| Compound | Symmetry | System | Method | Interatomic distance d_B–N from the defect B, averaged over 4 adjacent N atoms [Å] |
|---|---|---|---|---|
| beta-Si3N4 | P63/m | B on the Si site, charge -1, Cs symmetry | HSE06 at r2SCAN's lattice | 1.617 |
| aluminum nitride AlN | - | B on the Al site, charge 0, C3v symmetry | HSE06 at r2SCAN's lattice | 1.672 |
| gallium nitride GaN | - | B on the Ga site, charge 0, C3v symmetry | RPBE at r2SCAN's lattice | 1.655 |